First-principles data

Task: estimate the r2SCAN molecular dynamics result for the recoil ejection of HfBr from the surface of hydroxylated monoclinic HfO2(001), with 7.6 bridging OH per nm², then modified (OH replaced by Br: 5.7 per nm²) (15.82 eV recoil along the outward surface normal applied to HfBr as a unit, bridging ligands included, 4 Hf-O, 1 Hf-Br and 1 Br-Hf surface bonds, Hf 2.67 Å beneath the topmost atom, 1.06 nm² supercell, T = 0 K, single MD trajectory, fragment taken as the kicked atoms with any ligands carried along, less any that detached) (remark: may be off, as the trajectory didn't conserve energy well).
Answer: restoring force acting on the outgoing fragment, t = 16.3 fs 5.75 eV/Å, restoring force acting on the outgoing fragment, t = 31.3 fs 6.20 eV/Å, restoring force acting on the outgoing fragment, t = 50.8 fs 4.99 eV/Å, restoring force acting on the outgoing fragment, t = 71.8 fs 4.19 eV/Å, restoring force acting on the outgoing fragment, t = 98.8 fs 2.91 eV/Å and restoring force acting on the outgoing fragment, t = 128.8 fs 2.51 eV/Å

Q: What does r2SCAN molecular dynamics give for the recoil ejection of Si from the surface of rearranged form of amorphous SiO2 with OH (kick along the outward normal to the Si atom and not to its ligands, which has 4 Si-O bonds to the surface or its ligands and lies 2.57 Å below the highest atom, 1.45 nm² cell at 0 K, one trajectory after a recoil of 29.8 eV, the departing fragment being the kicked atoms with any ligands that hung on them, less any that have broken away) (remark: a learned potential made the glass)?
A: The restoring force acting on the outgoing fragment, t = 54.65 fs is 1.66 eV/Å, the restoring force acting on the outgoing fragment, t = 66.2 fs is 1.11 eV/Å, the restoring force acting on the outgoing fragment, t = 78.05 fs is 0.68 eV/Å and the restoring force acting on the outgoing fragment, t = 89.71 fs is 0.40 eV/Å.